Simulation summary

Calculations on (cyclopentadienyl)trimethoxohafnium adsorbed on a full inhibitor layer of acetic acid (bound by AcOH → C2H3O2* + ½ H2; 7.6 per nm²), less one molecule per cell, on pristine Ru(0001) (lateral cell area: 1.57 nm²) with r²SCAN+rVV10 (remark: not checked against measurements) yield a molecular adsorption energy (negative if bound) of -0.88 eV.